Computed values

the aqueous cleavage of the Si-Ge bond of SiH2(GeH3)-GeH3 (a cluster model of SiGe) by HF2⁻, 6 further explicit waters, etchant at 1 mol/L, associative path
functional: ωB97M-V/SMD//B3LYP-D4
remark: this method missed its lab check; no saddle was found, so a constrained structure stands in for it
electronic energy of TS2 (Si-Ge bond cleavage) relative to the separated reactants: 36.2 kJ mol⁻¹
TS3 ΔE<sub>el</sub> vs. isolated reactants (Si-F forming, H transfer): 50.4 kJ mol⁻¹

splitting of Si(OSiH<sub>3</sub>)(SiH<sub>3</sub>)<sub>2</sub>-SiH<sub>3</sub> (a cluster standing in for silicon buried under its native oxide film) at its Si-Si bond by OH⁻ dissolved in water, 3 additional explicit H₂O, etchant at 1 mol L⁻¹, associative reaction path
functional: ωB97M-V/SMD//B3LYP-D4
remark: this method missed its lab check
electronic energy of transition state 2, where the silicon–silicon bond breaks, relative to infinitely separated reactants: -45.3 kJ mol⁻¹

the aqueous cleavage of the Si-Si bond of Si(SiH3)F2-SiH3 (a cluster model of silicon) by HF2⁻ with NH4⁺, 3 further explicit waters, etchant at 1 mol/L, its parts already together, associative path
functional: ωB97M-V/SMD//B3LYP-D4
remark: this method missed its lab check; no saddle was found, so a constrained structure stands in for it
electronic energy of transition state 2, where the silicon–silicon bond breaks, relative to infinitely separated reactants: 5.1 kJ mol⁻¹

aqueous cleavage of the In-O bond of In(OH)2(H2O)-OZn(OH)(H2O)2 (a cluster model of an oxide of In, Ga, Zn or Sn, such as IGZO or ITO) by oxalic acid, 3 extra explicit H2O, [etchant] = 1 M, incoming ligand coordinates to the metal first
functional: ωB97M-V/SMD//B3LYP-D4
remark: this method missed its lab check; includes the metal's uptake of water; the metal may hold too few waters; forms with a further bridge, which can be much lower, were left out
second-transition-state electronic energy ΔE measured from the isolated reactants (In–O bond making): -163.5 kJ mol⁻¹
ΔE‡_elec (separated reactants → TS3, In–O bond rupture with H transfer): -135.1 kJ mol⁻¹

aqueous-phase reaction of NH<sub>2</sub>O⁻ with the hydrogen-terminated Si10 cage that cleaves the SiH-Si bond at a corner representing the (111) surface, 3 additional explicit H₂O, etchant at 1 mol L⁻¹, associative reaction path
functional: ωB97M-V/SMD//B3LYP-D4
remark: this method missed its lab check; no saddle was found, so a constrained structure stands in for it
electronic energy of transition state 2, where the silicon–silicon bond breaks, relative to infinitely separated reactants: -12.1 kJ mol⁻¹

attack of aqueous HF<sub>2</sub>⁻, accompanied by NH<sub>4</sub>⁺, that breaks the Ge–Ge bond of the Ge cluster model GeH(GeH<sub>3</sub>)<sub>2</sub>-GeH<sub>3</sub>, extra explicit H2O: 3, etchant: 1 mol/L, preassociated, pathway: direct, no adduct
functional: ωB97M-V/SMD//B3LYP-D4
remark: this method missed its lab check; the vibrations don't confirm a saddle
ΔE<sub>elec</sub> of the H-transfer transition state TS2 vs. separated reactants: 103.2 kJ mol⁻¹

Si–N bond cleavage in water of the SiRN model cluster Si(SiH<sub>3</sub>)<sub>3</sub>–NHSiH<sub>3</sub> by HF, 3 additional explicit H₂O, etchant at 1 mol L⁻¹, associative reaction path
functional: ωB97M-V/SMD//B3LYP-D4
remark: this method missed its lab check; no saddle was found, so a constrained structure stands in for it
electronic energy of TS2 (Si-N bond cleavage) relative to the separated reactants: -22.5 kJ mol⁻¹

aqueous cleavage of the As-O bond of As(OH)2-OAs(OH)2 (a cluster model of the native oxide of a III-V compound of As) by OH⁻, 3 additional explicit H₂O, etchant at 1 mol L⁻¹, associative reaction path
functional: ωB97M-V/SMD//B3LYP-D4
remark: this method missed its lab check; no saddle was found, so a constrained structure stands in for it
electronic energy of TS2 (As-O bond cleavage) relative to the separated reactants: -26.7 kJ mol⁻¹

the aqueous cleavage of the Mo-O bond of MoO2(OH)-OMoO2OH (a cluster model of MoO3) by F⁻, 6 further explicit waters, etchant at 1 mol/L, a path on which the metal first binds the new group
functional: ωB97M-V/SMD//B3LYP-D4
remark: this method missed its lab check; no saddle was found, so a constrained structure stands in for it; includes the metal's uptake of water; the metal may hold too few waters; forms with a further bridge, which can be much lower, were left out
electronic energy of TS2 (Mo-O bond cleavage) relative to the separated reactants: -86.9 kJ mol⁻¹